Simulation summary

Task: estimate the r2SCAN-D4/SMD//B3LYP-D4 result for Ge–O bond cleavage in GeCl(OH)2-OGeH3 (a cluster model of GeO2) by H3PO4 in aqueous solution (3 additional explicit water molecules, 1 M etchant, associative mechanism) (remark: this method missed its lab check; rough, as its top isn't a saddle).
Answer: Gibbs energy barrier at 25 °C (largest rise from the reactants or any minimum reached first) 29.7 kJ/mol and log10 of the Eyring rate per bond in s⁻¹ (25 °C, 1 mol/L of etchant) 7.6

Task: estimate the PBEsol result for a SrTiO3-based perovskite alloy with 1 La on the Sr sublattice and 1 Al on the Ti sublattice per 4 formula units (lowest arrangement found, (111) film at 0% biaxial strain, space group P1, pseudocubic axes a ≤ b ≤ c) (remark: not checked against measurements; for one orientation of the dopants).
Answer: lattice constant a 3.848 Å, lattice constant b 3.855 Å, lattice constant c 3.878 Å, volume per formula unit 57.53 Å³, mean bond angle at the anions that join octahedra 169.5 degrees and largest deviation of a cell angle from 90° 0.2 degrees

Task: estimate the HSE06-D3(BJ)//r2SCAN+rVV10 result for the etch step (*Si)3Si(OH) + H2O(g) + H2O(g) → (*Si)2Si(OH)2 + *SiH + H2O(g) (H2O breaking the Si-Si back bond, with a second H2O as the proton's relay) on hydrogen-terminated silicon (111) with one Si-H bond per top-layer atom (A_cell = 1.15 nm²) (remark: not checked against measurements).
Answer: co-adsorption energy of both molecules before reaction (negative if bound) -0.86 eV, reaction energy (from the separated reactants to the separated products) 0.06 eV, reaction energy (from the separated reactants to the separated products, at the best site found) -0.03 eV, reaction energy (from the separated reactants to the adsorbed products, before desorption) -0.20 eV and desorption energy of the gaseous product 0.26 eV

Task: estimate the r2SCAN molecular dynamics result for one impact of a neutral 66 eV Ar atom on (0001) plane of graphite (incidence along the surface normal, impact parameters of 0.70 Å and 0.72 Å with respect to two first-layer C atoms, surface temperature 0 K, depth counted downward from the top host atom) (remark: one trajectory, not a mean).
Answer: depth of the projectile (at 23.8 fs) -0.08 Å, depth of the projectile (at 31.4 fs) 0.54 Å, depth of the projectile (at 135.1 fs) 2.05 Å, depth of the projectile (at 305.7 fs) 1.13 Å, depth of the projectile (at 476.9 fs) -1.19 Å and depth of the projectile (at 681.1 fs) -1.06 Å